Simulation summary

r2SCAN run on underdense amorphous InGaZnO4 of density 5.53 g/cm³, O atom (bonded to 2 In and 2 Zn; 3.02 Å from the defect) at an O vacancy holding one H (charge +1; as H on metal; the missing O was bonded to 1 In and 2 Ga; nearest metals Ga at 1.7 Å, In at 2.2 Å, Ga at 2.5 Å, Zn at 3.0 Å and Ga at 3.5 Å) (remark: not checked against measurements; a learned potential made the glass; without the cell's charged background, about 0.2 eV higher per unit of positive charge; with the core hole its sign may differ) finished: initial-state O 1s binding-energy shift (relative to its element's mean in the defect-free film) = -0.38 eV, initial-state O 1s binding-energy shift (relative to the same atom without the defect) = 0.08 eV